According to r²SCAN, La2Rh4ZnP3 in P-4m2 has an interband ε2 averaged over 800–2500 nm of 28.

According to r²SCAN, intermetallic LaPd6Au5 in Immm has an interband ε2 averaged over 800–2500 nm of 34.